Simulation summary

1. rock-salt zirconium mononitride (Fm-3m, #225): GGA-PBEsol (remark: without LO-TO splitting) ω_max(Γ) 501 1/cm
2. cubic aluminium arsenide, -2% strain applied along the [111] axis: GW (G₀W₀@PBE) computed minimum direct band gap 2.637 eV [expt.: unstrained AlAs (zincblende, F-43m): smallest direct gap = 3.03 eV (300 K, excitonic gap, photoluminescence)]
3. rhombohedral aluminium carbide (R-3m, #166), under biaxial strain of +0.5% in the (0001) plane: GGA-PBE strain energy per atom 0.734 meV per atom, half-trace of the in-plane stress tensor (compression negative) 2.047 GPa
4. 2H-tin(IV) sulfide, under biaxial strain of +1.5% in the (0001) plane: LDA electron effective mass 0.35 m0
5. zinc germanium dinitride (ZnGeN2) (R-3m, #166), under biaxial strain of +1% in the (0001) plane: GGA-PBEsol bulk modulus B 201 GPa
6. rock-salt lithium fluoride, P = 6 GPa: GGA-PBEsol (remark: doubtful) harmonic mean of the directional hole effective masses 2.250 m0
7. GeSi3 (P3m1): GGA-PBE cell volume per atom 21.3 Å^3/atom
8. cubic aluminium phosphide: GGA-PBEsol lattice thermal conductivity at room temperature, averaged over x, y and z 87.14 W m-1 K-1, isotropic average of the lattice thermal conductivity tensor at room temperature in the absence of isotopic disorder 87.14 W m-1 K-1 [expt.: thermal conductivity = 0.9 W/(cm K) (300 K)]
9. molybdenum monophosphide (MoP) (P-6m2, #187), under biaxial strain of +3% in the (10-10) plane: GGA-PBEsol length of lattice vector c 3.269 Å, crystal density 7.199 g/cm^3, average nearest-neighbor distance 2.457 Å, minimum distance from Mo to its nearest neighbors 2.457 Å, first-shell Mo bond distance (max.) 2.484 Å, out-of-plane strain normal to (10-10) -2.328 % [expt.: unstrained MoP (P-6m2): density = 7.271 g/cm³ (X-ray); unstrained MoP (WC type, P-6m2): a = 3.23, c = 3.2 Å]
10. fcc elemental silver, under biaxial strain of -1% in the (001) plane: PBE+D3(BJ) D(E) averaged from about 0.2 eV below to about 0.2 eV above EF 0.263 states/eV per atom, average Fermi velocity 14.21 10⁵ m/s, orientationally averaged unscreened plasma frequency 9.208 eV, ħω_p,ab 9.205 eV, Drude plasma energy ħω_p along the c axis 9.212 eV, ρ0λ averaged over transport directions 8.402 10⁻¹⁶ Ω m² [expt.: unstrained Ag (Fm-3m): plasma energy = 9.2 eV (Drude plasma energy), plasma energy = 8.88 eV (Drude fit to reflectance), plasma energy = 9.2 eV (Drude fit with constant interband permittivity)]
11. platinum (Pt) (Fm-3m, #225): LDA D(E) averaged from about 0.2 eV below to about 0.2 eV above EF 1.741 states/eV per atom, average Fermi velocity 4.392 10⁵ m/s, GH 72.18 GPa, Young's modulus (Voigt–Reuss–Hill average) 200.9 GPa, elastic stiffness c11 371.8 GPa, elastic stiffness c12 276.8 GPa [expt.: shear modulus = 62 GPa, Young's modulus = 170 GPa (fcc, 293 K), C11 = 346.7 GPa (cubic, single crystal), C12 = 254 GPa (fcc)]
12. half-Heusler ZrCoAs: LDA cell volume per atom 15.6 Å^3/atom